Simulation summary

When Pd-site Ag (Ag_Pd) (site 4 of 4) in Pd9Mn2Zr (space group P4/mmm, tetragonal) (1-in-18 replacement) is calculated with GGA-PBEsol, the electronic density of states near the Fermi level (within about 0.4 eV) is 0.664 states/eV per atom, the spin polarisation near the Fermi level is 16.10 %, the total spin magnetic moment of the cell is 16.42 Bohr magnetons and the largest single-site spin moment (m_max) is 3.895 Bohr magnetons.
We ran rVV10 on Te-site S (S_Te) (3-fold site) in In3Te4 (space group R-3m, rhombohedral) (1-in-16 replacement) and found that its electronic density of states near the Fermi level (within about 0.4 eV) is 0.318 states/eV per atom.
We ran LDA on vanadium-site Ta (Ta_V) in V2Ti2GeSi (space group P4mm, tetragonal) (1-in-8 replacement) and found that its electronic density of states near the Fermi level (within about 0.4 eV) is 0.604 states/eV per atom.
When a neutral Nb vacancy defect (v_Nb) in NbSiC2 (space group Pmn21, orthorhombic) (32-atom supercell) is calculated with r²SCAN, the electronic density of states near the Fermi level (within about 0.4 eV) is 0.252 states/eV per atom.
When Ca-site Cd (Cd_Ca) in Ni2HfCa (space group P4/mmm, tetragonal) (12.5% Cd substitution) is calculated with GGA-PBEsol, the electronic density of states near the Fermi level (within about 0.4 eV) is 0.618 states/eV per atom.
When a neutral B vacancy defect (v_B) (site 2 of 3) in AlB3P4 (space group R3m, rhombohedral) (32-atom supercell) is calculated with GGA-PBEsol, the electronic density of states near the Fermi level (within about 0.4 eV) is 0.202 states/eV per atom.
We ran HISS on AuIr2Ta2 (space group P4/mbm, tetragonal) and found that its electronic density of states near the Fermi level (within about 0.4 eV) is 0.392 states/eV per atom.
When a neutral Cu-on-Sn antisite in PdCuSn4 (space group Fmmm) (24-atom cell) is calculated with r²SCAN, the electronic density of states near the Fermi level (within about 0.4 eV) is 0.396 states/eV per atom.
We ran r²SCAN on a neutral Ta-on-Al antisite (Ta_Al) in Al2Ta5TiC4 (space group P-3m1, trigonal) (48-atom supercell) and found that its electronic density of states near the Fermi level (within about 0.4 eV) is 0.273 states/eV per atom.
We ran r²SCAN+rVV10 on AlFe2Ge (space group Fm-3m, cubic) and found that its electronic density of states near the Fermi level (within about 0.4 eV) is 0.761 states/eV per atom, its spin polarisation near the Fermi level is -26.44 % and its largest single-site spin moment (m_max) is 0.160 Bohr magnetons.
We ran GGA-PBEsol on a neutral Cu vacancy defect (v_Cu) in Cu3NiMg2 (space group R-3m, rhombohedral) (24-atom supercell) and found that its electronic density of states near the Fermi level (within about 0.4 eV) is 0.428 states/eV per atom.
When Mo substituting for V in Ta5VSn2 (space group P-4m2) (1 in 4) is calculated with r²SCAN, the electronic density of states near the Fermi level (within about 0.4 eV) is 0.962 states/eV per atom.